At the RPBE level, near-interfacial V_O in a stack of nitrided SiO2 on the polar basal planes of 4H-SiC (0.4 Å into the amorphous SiO2 from interface 1, the Si face, (0001), of 4H-SiC against nitrided SiO2, total charge 0, reaction: Si-Si + H2 → Si-H + H-Si) (remark: one path at one site in one model; may include a change elsewhere in the stack; not checked against measurements) shows an initial-state energy, EIS, with the lone neutral site and H2 in the gas phase as the energy zero of 0.20 eV, an apparent reaction barrier measured from the isolated neutral site and gaseous H2 of 2.23 eV and an energy of the reaction-path end point relative to the neutral site and H2 at infinite separation of 0.29 eV.

According to binary-encounter-Bethe (BEB) theory on Hartree-Fock orbitals with an ωB97M-V threshold, gaseous Mg(OEt)2 (name: diethoxomagnesium) (remark: not checked against measurements) has an electron-impact total ionization cross section (TICS) at 70 eV of 16.8 Å², an electron-impact total ionization cross section (TICS) at 100 eV of 16.5 Å², an electron-impact total ionization cross section (TICS) at 200 eV of 13.3 Å², an electron-impact total ionization cross section (TICS) at 500 eV of 7.89 Å² and an electron-impact total ionization cross section (TICS) at 1000 eV of 4.80 Å².

At the r2SCAN meta-GGA level, a zirconium atom occupying a nickel lattice site (Zr_Ni) in NiAl [Pm-3m] (Δμi ≤ 0 and vacancy E_f ≥ 0 as the only bounds on the rich limits, no limits from other compounds) (remark: not checked against measurements) shows a solution energy of Zr under Ni-rich conditions, relative to bulk Zr of 3.09 eV and a solution energy of Zr under Al-rich conditions, relative to bulk Zr of 2.03 eV.

According to r2SCAN + Landauer transport, Co at the Σ11 (113)[1-10] symmetric tilt grain boundary in fcc Cu (Cu-site substitution, solute areal density 3.14 nm⁻²) (remark: this method missed its lab check on pure metals' clean boundaries; the solute hardly binds there; the solute's site lies off the boundary plane; the functionals differ widely on the added resistance; what a magnetic solute adds depends strongly on the functional; may not be converged) has a spin-resolved specific resistance (spin up) of 0.137 fΩ m² and a spin-down RA product of 0.382 fΩ m².

According to HISS, oxygen vacancy near the a-SiO2/a-InGaZnO4 interface (model 2) (5.4 Å into the amorphous SiO2 from interface 1, total charge 0, reaction: Si-Si + a free H atom → Si• + H-Si, or a bridge of H) (remark: one path at one site in one model; a doubtful saddle; no saddle lies above both ends; not checked against measurements) has an ETS − EFS of 1.06 eV.

According to r2SCAN+rVV10, SiMe3(OMe) adsorbed on TiN(111), with a full layer of O in the places of the next N (coverage 1.08 × 10¹⁴ cm⁻², molecular state) (remark: an idealized termination; a bond of the surface opens) has a net Bader charge of the adsorbate of 0.14 e and a Δφ upon adsorption of -2.63 eV.

At the scalar-relativistic r2SCAN level, a single gas-phase pair of neutral Ne and Ti atoms (lowest-lying state found, classical elastic scattering, repulsive part of the interaction, Ti initially at rest, vs. Ne lab kinetic energy) (remark: not checked against measurements) shows a nuclear stopping cross-section Sn(E) at E = 142 eV of 152 eV Å², a nuclear stopping cross-section Sn(E) at E = 426 eV of 243 eV Å², a nuclear stopping cross-section Sn(E) at E = 1422 eV of 389 eV Å² and a nuclear stopping cross-section Sn(E) at E = 4265 eV of 493 eV Å².

According to r2SCAN+rVV10//rev-vdW-DF2, the reaction TaF5* + SiH3* → TaF4* + SiH3F* on Si-terminated TaSi2(10-12) (remark: the same calculation in rev-vdW-DF2 missed its lab check; the saddle is only one stage's, and another may be higher; DFT didn't follow the whole path) has a reaction barrier referenced to the separately adsorbed reactants of 0.66 eV.

At the r2SCAN-D4/SMD//B3LYP-D4 level, the aqueous cleavage of the Si-O bond of Si(CH(CH3)2)(OH)2-OSiH3 (a cluster model of a low-k film or a silane's monolayer) by HF with H3O⁺ (3 further explicit waters, etchant at 1 mol/L, its parts already together, a second alternative to the lowest path found, associative path) (remark: this method missed its lab check; a structure keeps a stray imaginary mode) shows an effective activation Gibbs energy at 25 °C (maximum rise above the lowest preceding minimum, reactants included) of 74.7 kJ mol⁻¹.

According to HSE06 hybrid DFT, C on Si's site next to interstitial H in β-Si3N4 [P63/m] (in its lowest form at each charge) (remark: not checked against measurements) has a change in defect formation energy at -1.5% volumetric strain under hydrostatic deformation, charge state -1, Fermi level at the VBM of -82 meV, a change in defect formation energy at +1.5% volumetric strain under hydrostatic deformation, charge state -1, Fermi level at the VBM of 68 meV, a strain-induced shift in formation energy under -2% in-plane biaxial strain on (001), q = -1, EF = E_VBM of 75 meV, a strain-induced shift in formation energy under +2% in-plane biaxial strain on (001), q = -1, EF = E_VBM of -187 meV, a strain-induced shift in formation energy for the lowest-energy defect orientation, uniaxial stress along [100], -1% strain, q = -1, EF = E_VBM of -41 meV and a strain-induced shift in formation energy for the lowest-energy defect orientation, uniaxial stress along [100], +1% strain, q = -1, EF = E_VBM of -85 meV.

According to r2SCAN meta-GGA, Sn at the Σ11 (113)[1-10] symmetric tilt grain boundary of fcc Rh (solute swapped for a Rh atom 2.3 Å from the plane of the boundary, one per 0.84 nm² of boundary area) (remark: this method missed its lab check) has an impurity segregation energy with respect to the substitutional position in bulk Rh (negative = attractive) of 0.03 eV.

At the r2SCAN meta-GGA level, the 12 O atoms (those within 4 Å of the defect) at an O vacancy holding one H (charge +1; as H on metal; the missing O was bonded to 2 In and 2 Ga; nearest metals Ga at 1.8 Å, Ga at 2.0 Å, In at 2.3 Å, In at 2.4 Å and Ga at 3.4 Å) in non-crystalline In–Ga–Zn oxide with [In]:[Ga]:[Zn] = 4:1:1 (remark: not checked against measurements; a learned potential made the glass; without the cell's charged background, about 0.2 eV higher per unit of positive charge) shows an average defect-induced change in the initial-state O 1s binding energy of the same atoms of 0.23 eV.